DFT results

| crystal | case | theory | remark | result |
|---|---|---|---|---|
| (Al, Y)-codoped HfO₂ in the antipolar Pbca structure (3.12% and 3.12% cation substitution, respectively, with compensating vacancies at 1.56% of O sites) | zero pressure, one Hf₃₀AlYO₆₃ SQS | DFT-PBEsol | not checked against measurements | theoretical band gap (counting any defect levels) 4.1 eV |
| zinc blende Al₀.₆₇Sc₀.₃₃N co-doped with 8.33% Zn and 8.33% Si on the cation sites | zero pressure, one Al₂₄Sc₁₆Si₄Zn₄N₄₈ SQS | HSE06 on r²SCAN+rVV10 geometries | this method missed its lab check | theoretical band gap (counting any defect levels) 3.1 eV |
| non-polar orthorhombic (Pbcn) HfO2 with S on 1.56% of the anion sites | Hf₃₂O₆₃S supercell, zero stress | HSE06 on r²SCAN+rVV10 geometries | not checked against measurements | theoretical band gap (counting any defect levels) 5.4 eV |
| polar orthorhombic HfO₂ with Ce substituting for 6.25% of the cations | epitaxially strained to the (001) plane of the polar phase at +1% biaxial strain, in its own lowest-energy orientation, single Hf₃₀Ce₂O₆₄ SQS | DFT-PBEsol | not checked against measurements | theoretical band gap (counting any defect levels) 2.1 eV |
| bilayer of GaSe-type GaInSe2 (Se-Ga-In-Se from the bottom) on GaSe-type GaInSe2 (Se-In-Ga-Se from the bottom) in AbbA CbbC stacking | stacking notation starts at the bottom, capitals mark anions | r²SCAN+rVV10 | not checked against measurements | theoretical band gap 1.5 eV |
| zinc blende ZnO doped with Si on 2.08% of cation sites, charge-compensated by cation vacancies on 2.08% of cation sites | zero pressure, one Zn₄₆SiO₄₈ SQS | HSE06 on r²SCAN+rVV10 geometries | this method missed its lab check | theoretical band gap (counting any defect levels) 2.3 eV |
| anatase polymorph of TiO₂ with substitution of 1 Ti by La and 1 O by Cl in every 16 formula units | lowest-energy configuration found, zero stress, space group P1 | DFT (LDA) | not checked against measurements | theoretical band gap 2.2 eV |
| antipolar orthorhombic Pbca HfO₂ with an yttrium cation fraction of 12.5% and a compensating oxygen-vacancy concentration of 3.12% of O sites | epitaxially strained to the (111) plane of the polar phase at -2% biaxial strain, in its own lowest-energy orientation, single Hf₂₈Y₄O₆₂ SQS | DFT-PBEsol | not checked against measurements | theoretical band gap (counting any defect levels) 4.0 eV |
| Si-doped tetragonal Hf₀.₂₅Zr₀.₇₅O₂ (P42/nmc) with 6.25% of the cation sites substituted | zero pressure, one Zr₂₃Hf₇Si₂O₆₄ SQS | r²SCAN+rVV10 | not checked against measurements | theoretical band gap (counting any defect levels) 4.6 eV |
| Ca/Ta co-substituted Hf₀.₅Zr₀.₅O₂ (monoclinic, P21/c) with cation fractions of 3.12% and 6.25%, respectively | zero pressure, one Zr₁₅Hf₁₄Ta₂CaO₆₄ SQS | DFT (r2SCAN) | not checked against measurements | theoretical band gap (counting any defect levels) 4.1 eV |
| bilayer of α-In2Se3-type Al2Te3 (fourfold side down) in AbBcA BaAcB stacking | stacking notation starts at the bottom, capitals mark anions | rev-vdW-DF2 | not checked against measurements; rough, as the gap is nearly or fully closed | theoretical band gap 0.0 eV |
| zinc-blende phase of ZnO in which lithium substitution for 4.17% of the cations is compensated by vacancies on 2.08% of the oxygen sublattice | zero pressure, one Zn₄₆Li₂O₄₇ SQS | DFT (r2SCAN) | the same calculation in HSE06 missed its lab check | theoretical band gap (counting any defect levels) 1.2 eV |
| Sr-Hf co-doped wurtzite AlN with 12.5% Sr and 12.5% Hf on the cation sites | zero pressure, one Al₃₆Sr₆Hf₆N₄₈ SQS | r²SCAN+rVV10 | the same calculation in HSE06 missed its lab check | theoretical band gap (counting any defect levels) 1.8 eV |
| Li-Ga co-doped wurtzite ZnO with 16.7% Li and 16.7% Ga on the cation sites | zero stress, one Zn₃₂Li₈Ga₈O₄₈ SQS supercell, coherent switching path through the planar layered-hexagonal structure | HSE06 on r²SCAN+rVV10 geometries | - | theoretical band gap (at the transition state) 2.2 eV |
| antipolar orthorhombic Pbca Hf₀.₇₅Zr₀.₂₅O₂ with an aluminum cation fraction of 6.25% and a compensating oxygen-vacancy concentration of 1.56% of O sites | zero pressure, one Hf₂₃Zr₇Al₂O₆₃ SQS | HSE06 on r²SCAN+rVV10 geometries | not checked against measurements | theoretical band gap (counting any defect levels) 5.4 eV |
| polar orthorhombic (Pca21) ZrO2 with N on 1.56% of the anion sites and F on 1.56% of the anion sites | stress-free, Zr32O62NF cell, uniform polarization reversal with the polar and spacer layers swapping roles | HSE06 on r²SCAN+rVV10 geometries | - | theoretical band gap (at the transition state) 5.1 eV |